DFT results

Within harmonic transition-state theory on optB88-vdW//rev-vdW-DF2, the reaction SiH3N(CH3)2* → SiH2N(CH3)2* + H* on Ru/Si-terminated CsCl-type RuSi(110) (remark: the same calculation in rev-vdW-DF2 missed its lab check on barriers; the saddle has no imaginary mode on a rigid slab; it probably has a faster way to split) is found to have a log10 of the forward rate constant in s⁻¹ at 200 °C of 12.3, a log10 of the forward rate constant in s⁻¹ at 300 °C of 12.4, a log10 of the forward rate constant in s⁻¹ at 400 °C of 12.5, a lg(k_rev/s⁻¹) at 300 °C, site-normalised, unit coverages of 11.0 and a log10 of the probability of reaction per surface impingement from the gas at 300 °C of 0.0.

Within harmonic transition-state theory on rev-vdW-DF2, the reaction Ti(C2H4)F3* → TiF3* + C2H4* on Al-terminated γ-TiAl(110) (remark: this method missed its lab check on barriers) is found to have a log10 of the forward rate constant in s⁻¹ at 200 °C of 4.6, a log10 of the forward rate constant in s⁻¹ at 300 °C of 6.1, a log10 of the forward rate constant in s⁻¹ at 400 °C of 7.1 and a lg(k_rev/s⁻¹) at 300 °C, site-normalised, unit coverages of 11.8.

the surface step Si3H8* + Cl* ⟶ SiH3SiH2SiH2* + HCl* on NbSi2(10-12) terminated by Si was studied in harmonic transition-state theory on rev-vdW-DF2 (remark: this method missed its lab check on barriers; a lower path, on which other bonds change too, may exist), where its log10 k_fwd (s⁻¹ per site, unit coverages) at 200 °C equals -5.9, its log10 k_fwd (s⁻¹ per site, unit coverages) at 300 °C equals -2.2, its log10 k_fwd (s⁻¹ per site, unit coverages) at 400 °C equals 0.3 and its lg(k_rev/s⁻¹) at 300 °C, site-normalised, unit coverages equals 4.2.

Within harmonic transition-state theory on RPBE//rev-vdW-DF2, scission of surface-bound Ir(CH2CCH2)(CO)3 into surface-bound Ir(CO)3 and CH2CCH2 on Ir(111) (remark: a lower path, on which other bonds change too, may exist) is found to have a log10 of the forward rate constant in s⁻¹ at 200 °C of 5.0, a log10 of the forward rate constant in s⁻¹ at 300 °C of 6.4, a log10 of the forward rate constant in s⁻¹ at 400 °C of 7.5 and a lg(k_rev/s⁻¹) at 300 °C, site-normalised, unit coverages of 2.0.

Within harmonic transition-state theory on rev-vdW-DF2, the reaction CH2C(O)CHCCH* → CH2C(O)CHC* + CH* on Mo(110) (remark: this method missed its lab check on barriers) is found to have a log10 of the forward rate constant in s⁻¹ at 200 °C of 4.4, a log10 of the forward rate constant in s⁻¹ at 300 °C of 6.0, a log10 of the forward rate constant in s⁻¹ at 400 °C of 7.1 and a lg(k_rev/s⁻¹) at 300 °C, site-normalised, unit coverages of 2.5.

Within harmonic transition-state theory on optB88-vdW//rev-vdW-DF2, the CH3* + O* → CH2* + OH* step on the (10-15) surface of Ru (remark: the same calculation in rev-vdW-DF2 missed its lab check on barriers) is found to have a log10 k_fwd (s⁻¹ per site, unit coverages) at 200 °C of -2.4, a log10 k_fwd (s⁻¹ per site, unit coverages) at 300 °C of 0.2, a log10 k_fwd (s⁻¹ per site, unit coverages) at 400 °C of 2.0 and a lg(k_rev/s⁻¹) at 300 °C, site-normalised, unit coverages of 3.3.

Within harmonic transition-state theory on r2SCAN+rVV10//rev-vdW-DF2, the reaction AlH(Me-amd)* → Al(Me-amd)* + H* on Al/Ir-terminated IrAl(110) (Me-amd: N,N'-dimethylacetamidinate) (remark: the same calculation in rev-vdW-DF2 missed its lab check on barriers; a bond is so stretched that an adsorbate may be little more than its pieces) is found to have a log10 of the forward rate constant in s⁻¹ at 200 °C of 11.5, a log10 of the forward rate constant in s⁻¹ at 300 °C of 11.8 and a log10 of the forward rate constant in s⁻¹ at 400 °C of 12.1.

the reaction Mo(CH3C(CH2)(CH3)N)((CH3)3CN)(N(CH3)2)2* → Mo((CH3)3CN)(N(CH3)2)2* + CH3C(CH2)(CH3)N* on Si-terminated hexagonal MoSi2(10-11) was studied in harmonic transition-state theory on rev-vdW-DF2 (remark: this method missed its lab check on barriers; the saddle has no imaginary mode on a rigid slab; the barrier may be too low, as DFT didn't follow the whole path), where its log10 of the forward rate constant in s⁻¹ at 200 °C equals 4.2, its log10 of the forward rate constant in s⁻¹ at 300 °C equals 6.0, its log10 of the forward rate constant in s⁻¹ at 400 °C equals 7.3 and its lg(k_rev/s⁻¹) at 300 °C, site-normalised, unit coverages equals -0.6.

CHC(ads) → C2(ads) + H(ads) on HfN(100) with mixed Hf/N termination was studied in harmonic transition-state theory on optB88-vdW//rev-vdW-DF2 (remark: the same calculation in rev-vdW-DF2 missed its lab check on barriers; the program warned about an electronic state), where its log10 of the forward rate constant in s⁻¹ at 200 °C equals -1.8, its log10 of the forward rate constant in s⁻¹ at 300 °C equals 0.8, its log10 of the forward rate constant in s⁻¹ at 400 °C equals 2.6 and its lg(k_rev/s⁻¹) at 300 °C, site-normalised, unit coverages equals 2.1.

Within harmonic transition-state theory on optB88-vdW//rev-vdW-DF2, CH2(ads) → CH(ads) + H(ads) on Al3Sc(111) with mixed Al/Sc termination (remark: the same calculation in rev-vdW-DF2 missed its lab check on barriers) is found to have a log10 of the forward rate constant in s⁻¹ at 200 °C of 1.0, a log10 of the forward rate constant in s⁻¹ at 300 °C of 3.2, a log10 of the forward rate constant in s⁻¹ at 400 °C of 4.7 and a lg(k_rev/s⁻¹) at 300 °C, site-normalised, unit coverages of 5.4.

the elementary step cyclo[C(CH2CH3)(SiH3)CHCHCHCH]* → cyclo[C(CH2CH3)(SiH2)CHCHCHCH]* + H* on the Ni/Si-terminated NiSi(111) surface was studied in harmonic transition-state theory on r2SCAN+rVV10//rev-vdW-DF2 (remark: the same calculation in rev-vdW-DF2 missed its lab check on barriers; no saddle, as the path falls straight to the products), where its log10 of the forward rate constant in s⁻¹ at 200 °C equals 12.0, its log10 of the forward rate constant in s⁻¹ at 300 °C equals 12.2, its log10 of the forward rate constant in s⁻¹ at 400 °C equals 12.2, its lg(k_rev/s⁻¹) at 300 °C, site-normalised, unit coverages equals 4.0 and its log10 of the probability of reaction per surface impingement from the gas at 300 °C equals 0.0.

Within harmonic transition-state theory on r2SCAN+rVV10//rev-vdW-DF2, the formation of Al(CH3CH(CH2)CH3)2* and acac* from (acac)Al(CH3CH(CH2)CH3)2* on NiAl(110) terminated by both Al and Ni atoms (acac: acetylacetonate) (remark: the same calculation in rev-vdW-DF2 missed its lab check on barriers; only an estimate, as no saddle converged) is found to have a log10 of the forward rate constant in s⁻¹ at 200 °C of 2.9, a log10 of the forward rate constant in s⁻¹ at 300 °C of 5.0, a log10 of the forward rate constant in s⁻¹ at 400 °C of 6.5, a lg(k_rev/s⁻¹) at 300 °C, site-normalised, unit coverages of 5.4 and a log10 of the probability of reaction per surface impingement from the gas at 300 °C of -3.8.